transition-state theory on RPBE//r2SCAN+rVV10 gives the etch step *TiF3 + HF(g) → *TiF3-F + H (on 1 OH) (HF splitting its H-F bond; once the site has reacted with 3 HF) on bare anatase TiO2(001) (in-plane supercell area: 1.28 nm2) (remark: not checked against measurements; the surface is metastable, as it has a lower form) a log10(rate/s⁻¹) per free site, from the gas at 1 Torr and 600 °C of 1.7 and a log10 k (k in s⁻¹) at 25 °C, starting from the adsorbed state of 9.3.
DFT-r2SCAN gives interstitially incorporated Nb in amorphous Ti35Al15N50 (optimized from starting points in the largest free-volume pockets, avg. over sites) (remark: this method missed its lab check; a learned potential made the glass; single hops understate the barrier to diffusion) a lowest single-hop migration barrier of 2.34 eV and a dissolution energy at the saddle point of the lowest-barrier hop, relative to bulk Nb of 2.75 eV.
rev-vdW-DF2 gives solid Fe(C13H19)2 (C13H19 has SMILES C=C(C)[CH-]C1=CCC2CC1C2(C)C) (crystallizing as discrete molecules in P21, with Z = 2 for the primitive cell) an average length of the Fe–C bonds of 2.097 angstrom, a closest intermolecular H···H contact of 1.99 angstrom, a closest approach of carbon and hydrogen atoms in different molecules of 2.68 angstrom and a closest intermolecular C···C contact of 3.58 angstrom.
binary-encounter-Bethe (BEB) theory on G0W0 levels//ωB97X-D3(BJ) predicts that gaseous Ni(CO)2 (name: dicarbonylnickel) (remark: not checked against measurements) has a maximum total electron ionization cross section σ_max of 10.8 Å² and a peak position of the electron-impact ionization cross section of 104 eV.
rev-vdW-DF2 predicts that the reaction Ir(C2H4)2(Cp)* → Ir(cyclo[CCHCHCHCH])(C2H4)2* + H* on Ir(211) precovered with 7.7 O per nm² (periodic surface cell of 1.82 square nanometres) has a transition-state C–H bond length for the bond being broken of 1.45 angstrom, a TS imaginary mode frequency with a frozen slab (absolute value) of 771 cm⁻¹, a transition-state net Bader charge of the adsorbate of 1.16 e and a ΔZPE‡ (forward) of -0.13 eV.
r2SCAN molecular dynamics gives the recoil ejection of HfF5 from the surface of rearranged form of bare monoclinic HfO2(001), then modified (O replaced by 2 F: 8.5 per nm²) (kick along the outward normal to the group HfF5 as a whole with ligands that it shared with its neighbours, which has 1 Hf-O, 1 Hf-F and 5 F-Hf bonds to the surface and whose Hf lies 1.57 Å below the highest atom, 1.06 nm² cell at 0 K) (remark: not checked against measurements; may be off, as the trajectory didn't conserve energy well) an estimated outward kinetic energy of the ejected HfF4 after a recoil of 9.425 eV of 0.22 eV.
DFT-r2SCAN predicts that an In atom (bonded to 5 O at 2.03 to 2.23 Å) in In-Zn-O in the amorphous phase (In:Zn at. ratio 2:1) (pristine structure from quench run 5) (remark: such values missed their lab check, which had only other elements; a learned potential made the glass) has a nuclear quadrupole interaction constant C_Q(¹¹⁵In) of -225 MHz and an asymmetry ηQ of the quadrupole coupling tensor of 0.33.
DFT-r2SCAN predicts that an O atom (bonded to 1 In, 1 Ga and 1 Zn; 3.20 Å from the defect) at an O vacancy (charge +2; the missing O was bonded to 1 Ga and 3 Zn; nearest metals Zn at 2.4 Å, Zn at 2.5 Å, Zn at 2.6 Å, Ga at 2.7 Å and In at 3.1 Å) in amorphous In-Ga-Zn oxide (In:Ga:Zn = 3:2:1) (remark: not checked against measurements; a learned potential made the glass; without the cell's charged background, about 0.2 eV higher per unit of positive charge; with the core hole its sign may differ) has an O 1s XPS binding energy shift (initial-state approximation) referenced to the mean of all O sites in the defect-free film of 0.00 eV and an initial-state O 1s core-level binding energy shift relative to the same atom in the defect-free structure of 0.32 eV.
ωB97M-V//ωB97X-D3(BJ) gives the gas-phase dissociation GeF(hmds)⁻ → Ge(hmds) + F⁻ (hmds: bis(trimethylsilyl)amido) (remark: not checked against measurements) a dissociation energy D_0 of 2.89 eV.
optB88-vdW//rev-vdW-DF2 predicts that the reaction HCOOH* → HCO* + OH* on Mo(321) precovered with 7.2 Cl per nm² (1.11 nm² cell) (remark: not checked against measurements; the layer rearranges into a higher form than its reference, and a lower one may exist) has a reaction energy E_rxn, non-interacting separate adsorbates of -1.53 eV.
DFT-r2SCAN predicts that B substituting for Si at the coincidence interface of Si-terminated CoSi2(111) with N-terminated wurtzite AlN(000-1) (one solute atom per 1.10 nm², matched at 9:13 surface cells, rotated by 13.9°, AlN strained by 0.7% and 0.7%) (remark: this method missed its lab check; an idealized interface, with no sites tried inside the AlN; the conductor would break within itself first) has a change in Griffith work of interfacial separation per solute atom (Rice-Wang, negative if embrittling), solute on the CoSi2 fracture surface of 0.86 eV and a change in ideal work of separation per unit area on solute segregation, solute remaining on the CoSi2 surface of 0.13 J m-2.
rev-vdW-DF2 predicts that the surface reaction Si3H8* + I* ⟶ SiH3SiH2SiH2* + HI* over Si-terminated Mo3Si(110) with 5.9 nm⁻² of preadsorbed I (periodic surface cell of 1.35 square nanometres) (remark: not checked against measurements; it may split as it lands) has a reaction energy E_rxn, non-interacting separate adsorbates of 0.40 eV.
r2SCAN+rVV10 gives a loss peak (mostly the bend of OH bonded to Si) in the infrared difference spectrum (after less before, reacting groups only, field normal to the surface, 20 cm-1 line width) of the step Ta-O-H* + HfCl4 → Ta-O-HfCl3* + HCl (earlier: TaCl5 binds at O-H and loses Cl as HCl, then H2O replaces the grafted group's Cl with OH, releasing HCl (four times)) on α-cristobalite SiO2(101) with 4.9 single silanols per nm² (1.6 nm² cell) (remark: such values missed their lab check in r2SCAN+rVV10; the product may have lower forms) a harm. freq. of 1123 cm⁻¹.
DFT-PBEsol predicts that the band of the symmetric Ru-Si stretch of SiH bonded to three Ru (one mode per cell) at the reacting site after the step SiH3* → SiH2* + H* (earlier: SiH4 dissociates at its bond to H) on Ru(0001) with no preadsorbed species (slab model with a cell area of 1.0 nm²) (remark: not checked against measurements; other bonds also changed, which the equation doesn't show; the product may have lower forms) has an infrared intensity I⊥ (per cell, field perpendicular to the surface plane) of 2.8 km/mol.
DFT-r2SCAN predicts that an O atom (bonded to 2 In and 1 Ga at 1.92 to 2.15 Å) in In-Ga-O in the amorphous phase (In:Ga at. ratio 1:1) (pristine structure from quench run 6) (remark: such values missed their lab check; a learned potential made the glass) has a ¹⁷O C_Q of 3.86 MHz and an asymmetry ηQ of the quadrupole coupling tensor of 0.34.
PBEsol ΔSCF on r2SCAN+rVV10 geometries predicts that a surface O atom (bonded to 2 Al, and to Al of the adsorbate; accepting an H bond from O; level with the adsorbate-free surface's top heavy atom) beside the adsorbed product of the step O-H* + AlMe3 → O-AlMe2* + CH4 on hydroxyl-covered (0001) face of alpha-Al2O3 bearing 15.3 bridged OH groups per square nanometre (surface coverage 0.73 nm⁻²) (remark: its lab check passed, but had no case like this; the product may have lower forms) has a binding energy offset of the oxygen 1s photoemission peak from the substrate's own peak of -0.11 eV.
ωB97X-D3(BJ) gives the gas-phase protolysis NbH3Cp2 + CH3OH → NbH2(CH3O)Cp2 + H2 a Nb-O bond length in the first product (bond formed by the reaction) of 2.03 angstrom, a Mayer's bond order for the new niobium-oxygen bond in the first-listed product of 0.82, a Hirshfeld charge of Nb in the first product of 0.56 e, an interatomic distance for the second product's new H-H bond of 0.76 angstrom and a bond order (Mayer) of the H-H bond created in the second product of 1.00.
DFT-HSE06 predicts that a nitrogen substitutional on oxygen neighboring a silicon substitutional on zirconium (N_O–Si_Zr) in monoclinic zirconium dioxide (0 charge state, spin-1/2, at the O site with 4 Zr neighbors at an average distance of 2.21 Å, near-C1 symmetry) (remark: this charge is never the stable one) has a total net spin on nitrogen atoms of 0.79 electrons, a total net spin on oxygen atoms of 0.20 electrons, a total net spin on silicon atoms of 0.00 electrons and a total net spin on zirconium atoms of 0.01 electrons.
PBEsol + Landauer transport gives the Σ7(321)[-111] symmetric tilt GB of CsCl-type NiAl with Ru replacing Ni (solute coverage 1.09 atoms/nm²) (remark: the same calculation in r2SCAN missed its lab check on pure metals' clean boundaries; may not be converged) an excess specific resistance relative to the clean boundary of 0.097 fΩ m², a resistance-area product of 0.806 fΩ m², a mean electron reflection probability of 45.8 % and a specific Landauer conductance (per unit area) of 0.5683 ×10¹⁵ S/m².
r2SCAN+rVV10 gives one H atom on unsupported pristine monolayer MoS2 in the 1H phase (activated complex for permeation) a maximum guest harmonic frequency in the rigid-sheet approximation of 1620 cm⁻¹, a 2nd largest harmonic wavenumber from the guest-only partial Hessian (sheet frozen) of 944 cm⁻¹ and a harmonic wavenumber of the guest with the sheet held still, 3rd highest mode, negative if imaginary of -314 cm⁻¹.
HSE06 on r2SCAN geometries gives a Zn atom (bonded to 4 O; 3.41 Å from the defect) at an O vacancy (charge 0; the missing O was bonded to 3 Ga; nearest metals Ga at 1.6 Å, Ga at 1.7 Å, Ga at 2.4 Å, Zn at 3.0 Å and Zn at 3.4 Å) in Ga-Zn-O in the amorphous phase (Ga:Zn at. ratio 1:1) (remark: such values missed their lab check; a learned potential made the glass) a C_Q (e²qQ/h) of ⁶⁷Zn of 29.0 MHz.
r2SCAN+rVV10 predicts that the reaction N-H* + GeF4 → N-GeF3* + HF (first ligand exchange) on β-Si3N4(0001) surface with 6.0 NH2/nm² and 6.0 NH/nm² (computational cell spanning 1.50 nm^2) has a saddle-point distance R(Ge···N) of the bond formed in the reaction of 1.84 angstrom, a saddle-point distance R(N···H) of the bond broken in the reaction of 1.29 angstrom, a saddle-point distance R(Ge···F) of the bond broken in the reaction of 2.34 angstrom and a lower bound for the imaginary frequency ν‡ at the saddle point of 472 cm⁻¹.
r2SCAN+rVV10 predicts that the reaction Al* + 3 F* + 2 THF(g) → Al vacancy + AlF3(THF)2(g) at a top Al atom (originally bonded to 6 F) on α-AlF3(01-12) at its sixfold site (1.92 nm² cell) (remark: not checked against measurements) has an energy change of the overall reaction per etched atom of 3.13 eV.
rev-vdW-DF2 gives the surface reaction CH3CH2OH_ads → CH3CH2O_ads + H_ads on Rh(111) with 3.0 × 10¹⁴ cm⁻² of preadsorbed CH2CHCH2 (periodic surface cell of 1.01 square nanometres) (remark: this method missed its lab check on clean surfaces' barriers; it binds differently on the clean surface) a ΔΔE_TS (covered − clean, each vs. gas phase) of 0.01 eV.
DFT-r2SCAN predicts that H interstitial (H_i) near the interface, m-ZrO2(001) on a-SiO2 (z = 0.7 Å into a-SiO2 (z = 0 at interface 1), nearest bonded atoms 1 O at q = +1 and 1 Si at q = -1) (remark: one site in one model; one charge is only metastable; its depth differs with its charge; the same calculation in HSE06 missed its lab check) has a CTL (+1/0) relative to the m-ZrO2 VBM of 5.42 eV.
ωB97M-V/SMD//B3LYP-D4 with no outer waters gives the [Bi(NH3)3(H2O)5]3+ cation in aqueous media (distorted dodecahedral, singlet) a HOMO energy of -10.824 eV, an E(LUMO) (may correspond to a diffuse state) of 0.431 eV, an implicit solvation energy of -1780.3 kJ/mol and a dipole moment μ about the centre of mass of 10.86 D.
PBEsol on HSE06 geometries predicts that a calcium substitutional on gallium neighboring a manganese substitutional on gallium (Ca_Ga–Mn_Ga) in gallium nitride (GaN) (charge +1, spin 1, about Cs symmetry, nucleus: Ga with 4 N at 1.93 to 2.07 Å, 3.17 Å from the atom with the most spin) (remark: the isotropic part lacks core polarization) has a ⁶⁹Ga isotropic hyperfine coupling of 26.6 MHz and a ⁶⁹Ga anisotropic hyperfine parameter b (A∥ = a + 2b) of 1.94 MHz.
DFT-PBEsol predicts that interstitial C at the Σ7 (321)[-111] symmetric tilt grain boundary in bcc W (one C atom per 0.38 nm² of boundary, pulled along its normal at 0 K with the lateral lattice held, 60-site bicrystal 5.5 Å across at its narrowest with boundaries 13 Å apart) (remark: not checked against measurements; too small to tell from the scatter between runs) has a change in ideal tensile strength relative to the clean grain boundary of 4.4 %.
PBEsol on r2SCAN geometries gives Co migration by the vacancy mechanism in ScAl in Pm-3m (on Sc's site, paired with a vacancy of Sc) (remark: not checked against measurements; the whole cell distorts, so it may depend on the cell's size; may not be converged with the cell's size) a solute–vacancy binding energy (positive = attractive) of 0.12 eV.
r2SCAN ΔSCF on r2SCAN+rVV10 geometries gives a surface O atom (bonded to 2 Ta, and to Hf of the adsorbate; 1.9 Å below the adsorbate-free surface's top heavy atom; one of 2 alike) beside the adsorbed product of the step O-Hf(C5H5)(NMe2)2* + H2O → O-Hf(C5H5)(NMe2)(OH)* + HNMe2 (earlier: HfCp(NMe2)3 binds at O-H and loses NMe2 as HNMe2) on amorphous Ta2O5 bearing 4.7 OH groups per square nanometer (surface coverage 0.79 nm⁻²) (remark: its lab check passed, but had no case like this; one small patch, and a learned potential made the glass; the surface is metastable, as it has a lower form; the product may have lower forms) an O 1s BE (vs. E_vac of the adsorbate-free surface, one-point calibration to experiment) of 535.37 eV, a binding energy offset of the oxygen 1s photoemission peak from the substrate's own peak of 0.13 eV, an O 1s CLS in the initial-state approximation, relative to the substrate peak of 0.02 eV and a relaxation contribution to the O 1s chemical shift with respect to the substrate peak of 0.11 eV.
DFT-PBEsol gives the band of the bend of SiH bonded to three Si (8 modes per cell) beside the reacting site before the step SnCl4(g) → SnCl3* + Cl* (at two bonded surface atoms (bare Si and bare Si)) on otherwise H-covered Si(110) (1.3 nm² cell) an intensity-weighted ⟨ν̃_harm⟩ of 589 cm⁻¹.
DFT-PBEsol predicts that the band of the bend of GeH bonded to three Ge (2 modes per cell) at the reacting site before the step S-H* + MoO2Cl2 → S-MoO2Cl* + HCl on Ge(100)-(2×1), with one SH and one H on each dimer, and every SH on the same side of the row (1.3 nm² cell) (remark: not checked against measurements) has an infrared intensity I⊥ (per cell, field perpendicular to the surface plane) of 0.1 km/mol.